| Crystal | Symmetry | Case | Functional | Remark | Result |
|---|---|---|---|---|---|
| triclinic AsCl4Hg6P3 | P1 | - | HSE06+D3 | - | calculated bandgap energy 1.68 eV |
| hexagonal CrCu3Pd3 | P6_3/m | - | PET-OMat-S (machine-learned potential) | not the ground state | elastic tensor component C44 29.21 GPa; Poisson's ratio (Voigt–Reuss–Hill average) 0.379; polycrystalline longitudinal sound velocity 4.451 km/s; polycrystalline transverse sound velocity 1.965 km/s; elastic-constant Debye temperature TD 275.1 K |
| tetragonal Co5Ta4 | I4/mmm | (100) surface, 12.0 Å slab | HSE06 hybrid DFT | doubtful: it includes the strain energy of another functional's geometry | surface energy 3.22 J m-2 |
| tetragonal Hf2Sb | I4/mmm | silicon replacing antimony (Si_Sb), substituted fraction x = 1/16 | r2SCAN meta-GGA | - | cell parameter a 3.681 Å; c lattice constant 9.523 Å; average distance from the dopant site to its 10 nearest neighbors 3.001 Å; change in average atomic volume -0.769 % |
| rhombohedral AgAu2Zn4 | R-3m | (10-11) surface, 11.1 Å slab | HSE06 hybrid DFT | - | density of states within about 0.2 eV of the Fermi energy 0.254 states/eV per atom |
| G-phase Al12Mn | - | chromium replacing manganese (Cr_Mn), substituted fraction x = 1/4 | MACE-MPA-0 (machine-learned potential) | - | substitution energy E_sub 0.39 eV |
| rhombohedral C2FSc4 | R-3m | - | SevenNet-l3i5 (machine-learned potential) | - | lowest zone-center optical phonon frequency (negative if imaginary) 58.94 cm^-1 |
| Ti5TaCo6 | Cmmm | (010) surface, 12.5 Å film | r2SCAN+rVV10 | doubtful | calculated bandgap energy 0.00 eV |